{"compound": "melt-quenched amorphous Zn0.56In0.24Si0.2O1.32", "method": "r²SCAN with HSE06's shift", "remark": "a learned potential made the glass", "refractive index n at λ = 633 nm": 1.913}